Calculated properties

Ba3Au (Cmcm), (110) surface, 12.6 Å film
functional: r²SCAN
mean nearest-neighbour distance: 3.274 Å
slab thickness d between the centres of the outermost atoms: 11.48 Å
min. internuclear distance: 3.133 Å

YPd$_{6}$Ga$_{4}$ (P-6m2), substitutional Hg on the Ga site (Hg$_{\mathrm{Ga}}$) (9-fold site), 1 out of 12
functional: r2SCAN+SOC
electronic DOS in a window of about ±0.4 eV centered on the Fermi energy: 0.386 states/eV per atom